[DFT (PBE)] pyrite-type NiAs2 (Pa-3): magnetic moment per atom = 0.00 μB per atom
[DFT (PBE)] B-tantalum(V) oxide: magnetic moment per atom = 0.00 μB per atom